First-principles data

Within PBE0@PBE, Sn₂ZnO₃ [#35] is found to have a calculated bandgap of 1.7 eV.